First-principles data

r2SCAN meta-GGA predicts that Sc₄MgRu₃ intermetallic (space group No. 123) has a ρλ figure of merit along the worst transport axis of 11.6 ×10⁻¹⁶ Ω m².
r2SCAN meta-GGA gives Zr6Ru5Zn (space group Immm) a ρλ figure of merit along the worst transport axis of 28.5 ×10⁻¹⁶ Ω m².
r2SCAN meta-GGA gives Hf₄MoZn₃ intermetallic (space group No. 123) a ρλ figure of merit along the worst transport axis of 29.3 ×10⁻¹⁶ Ω m².
r2SCAN meta-GGA predicts that scandium indium silicide (Sc₆InSi₂) (space group No. 71) has a ρλ figure of merit along the worst transport axis of 55.2 ×10⁻¹⁶ Ω m² and a degree of spin polarization of the current of 9 %.
r2SCAN meta-GGA gives BaNi5As2 (space group Immm) a ρλ figure of merit along the worst transport axis of 24.7 ×10⁻¹⁶ Ω m² and a degree of spin polarization of the current of 25 %.
r2SCAN meta-GGA gives Ba₅Ga₂Al₃Pb intermetallic (space group No. 187) a ρλ figure of merit along the worst transport axis of 78.6 ×10⁻¹⁶ Ω m².
r2SCAN meta-GGA predicts that Rh₂Pd₃Pt₂ intermetallic (space group No. 2) has a ρλ figure of merit along the worst transport axis of 8.95 ×10⁻¹⁶ Ω m² and a degree of spin polarization of the current of -14 %.
r2SCAN meta-GGA predicts that CaRuIn5 (space group P4/mmm) has a ρλ figure of merit along the worst transport axis of 19.4 ×10⁻¹⁶ Ω m².